Computed values

## Ag$_2$CdGeSeTe$_3$ in Cm, #8, -1% strain applied along the [100] axis
PBEsol results
strain energy per atom: 0.364 meV/atom
uniaxial stress (tension positive): -0.394 GPa